First-principles data

* Co2AlSi [Fm-3m], neutral Co-on-Al antisite, 32-atom cell, from the pure elements: PET-OMat-S (machine-learned potential) defect formation energy 1.2 eV
* AlIn$_{2}$P$_{2}$As [Cm, no. 8], neutral O interstitial, pure-element reservoirs, 36-atom supercell: PBEsol defect formation energy -2.3 eV
* Ga$_{4}$Co$_{2}$Hf$_{3}$ [P3, no. 143], neutral Ga-on-Hf antisite defect, pure-element reservoirs, 27-atom supercell: HSE06 (remark: doubtful: it includes the strain energy of another functional's geometry) defect formation energy 1.9 eV
* CuLi$_{6}$B$_{4}$O$_{10}$ [P1, no. 1], neutral Cu-on-B antisite defect (site 2 of 4), pure-element reservoirs, 42-atom supercell: PBEsol (remark: doubtful) defect formation energy 6.3 eV
* Ge2Si3C2 [Cm], neutral Ge vacancy (site 3 of 4), 42-atom cell, from the pure elements: LDA (remark: doubtful: it includes the strain energy of another functional's geometry) defect formation energy 4.3 eV
* AlRuBa$_{2}$O$_{6}$ [R$\bar{3}$m, no. 166], neutral Ru-on-Al antisite defect (site 1 of 2), pure-element reservoirs, 40-atom supercell: r2SCAN (remark: not the ground state) defect formation energy 5.1 eV
* Al$_{6}$PAs$_{5}$ [C222, no. 21], neutral As monovacancy (site 3 of 3), pure-element reservoirs, 48-atom supercell: r²SCAN+D3(BJ) (remark: doubtful: it includes the strain energy of another functional's geometry) defect formation energy 4.7 eV
* Zr2TiSn2Se10 [C2/m], neutral Se vacancy (next to 1 Ti and 2 Zr), 30-atom cell, from the pure elements: SCAN+rVV10 (remark: doubtful: it includes the strain energy of another functional's geometry) defect formation energy 2.7 eV
* AlGaB$_{2}$P$_{4}$ [Pm, no. 6], neutral P monovacancy (site 2 of 4), pure-element reservoirs, 64-atom supercell: SevenNet-0 (machine-learned potential) defect formation energy 2.9 eV
* SnAu$_{3}$Ag [C2/c, no. 15], neutral Ag monovacancy, pure-element reservoirs, 30-atom supercell: r2SCAN (remark: doubtful: this method may have relaxed the cell to another structure than the given one) defect formation energy 0.3 eV
* Fe$_{5}$Ti$_{4}$Zr [P4/mmm, no. 123], neutral Ti monovacancy (site 1 of 2), pure-element reservoirs, 40-atom supercell: HSE06 (remark: doubtful: it includes the strain energy of another functional's geometry) defect formation energy 5.2 eV
* PtCu$_{3}$La$_{2}$Ge$_{4}$ [P$\bar{4}$m2, no. 115], neutral Ge monovacancy (site 1 of 3), pure-element reservoirs, 30-atom supercell: SG4 (remark: doubtful: it includes the strain energy of another functional's geometry) defect formation energy 1.7 eV
* La2Ta2O5Se2 [I4/mmm], neutral La interstitial, 33-atom cell, from the pure elements: r²SCAN+SOC defect formation energy -1.3 eV
* OsBaTeO$_{6}$ [P312, no. 149], neutral O monovacancy, pure-element reservoirs, 27-atom supercell: HSE06 (remark: doubtful: it includes the strain energy of another functional's geometry) defect formation energy 3.7 eV
* WTaSe$_{4}$ [P$\bar{6}$m2, no. 187], neutral Se-on-W antisite defect, pure-element reservoirs, 24-atom supercell: PET-OMat-S (machine-learned potential) (remark: doubtful: it includes the strain energy of another functional's geometry) defect formation energy 4.1 eV
* Ir$_{2}$Mo$_{5}$Ti [P$\bar{4}$m2, no. 115], neutral Ti monovacancy, pure-element reservoirs, 32-atom supercell: r2SCAN defect formation energy 3.5 eV
* VCrCsCl$_{6}$ [P312, no. 149], neutral Li interstitial, pure-element reservoirs, 27-atom supercell: PBEsol defect formation energy -1.6 eV
* Cd$_{5}$S$_{2}$Se$_{3}$ [I$\bar{4}$m2, no. 119], neutral S monovacancy, pure-element reservoirs, 30-atom supercell: HSE06 (remark: doubtful: it includes the strain energy of another functional's geometry) defect formation energy 3.0 eV
* HfZr2TiN4 [C2/m], neutral Ti vacancy, 32-atom cell, from the pure elements: PBEsol defect formation energy 3.0 eV
* V$_{5}$TaC$_{6}$ [C2/m, no. 12], neutral C monovacancy (site 2 of 2), pure-element reservoirs, 36-atom supercell: SG4 (remark: doubtful: it includes the strain energy of another functional's geometry) defect formation energy -0.3 eV
* ZnAuPd$_{6}$ [P4/mmm, no. 123], neutral Pd-on-Au antisite defect, pure-element reservoirs, 32-atom supercell: r2SCAN defect formation energy 0.2 eV
* AlNiSc [P31m, no. 157], neutral Ni monovacancy (6-fold site), pure-element reservoirs, 27-atom supercell: HSE06 (remark: doubtful: it includes the strain energy of another functional's geometry) defect formation energy 1.2 eV
* RhRu$_{5}$ [C2/m, no. 12], neutral Ru monovacancy (site 3 of 5), Rh-rich environment, 36 atoms per supercell: PBEsol defect formation energy 2.7 eV
* MgCdZnSe3 [P63mc], neutral H interstitial, 36-atom cell, from the pure elements: r2SCAN defect formation energy 2.2 eV
* SrCa3Ag4 [Pmm2], neutral Sr-on-Ca antisite (site 3 of 3), 32-atom cell, from the pure elements: r²SCAN+SOC (remark: doubtful: it includes the strain energy of another functional's geometry) defect formation energy 0.1 eV
* NiSe [P-3m1], neutral Ni vacancy, 36-atom cell, Ni-rich: r²SCAN+rVV10 defect formation energy 1.0 eV
* Zn$_{4}$Mg$_{4}$S$_{5}$Se$_{3}$ [P3m1, no. 156], neutral Se monovacancy (site 3 of 3), pure-element reservoirs, 48-atom supercell: AM05 (remark: doubtful: it includes the strain energy of another functional's geometry) defect formation energy 3.5 eV
* TaZr$_{5}$C$_{2}$N$_{4}$ [P$\bar{6}$m2, no. 187], neutral Ta monovacancy, pure-element reservoirs, 48-atom supercell: HSE06 (remark: doubtful: it includes the strain energy of another functional's geometry) defect formation energy 4.2 eV
* Cr$_{2}$Mo$_{3}$N$_{5}$ [P$\bar{6}$m2, no. 187], neutral C interstitial, pure-element reservoirs, 40-atom supercell: PBEsol defect formation energy 4.3 eV
* Sc$_{2}$Te$_{3}$ [P$\bar{1}$, no. 2], neutral Te monovacancy (site 1 of 6), Sc-rich environment, 40 atoms per supercell: LDA (remark: doubtful: it includes the strain energy of another functional's geometry) defect formation energy 1.2 eV
* LiFeO3 [P1], neutral Li vacancy (site 2 of 2), 30-atom cell, from the pure elements: r2SCAN (remark: not the ground state) defect formation energy 4.9 eV
* RhPoBr, neutral Po monovacancy in a sheet, pure-element reservoirs, 36-atom supercell: HSE06 defect formation energy 3.1 eV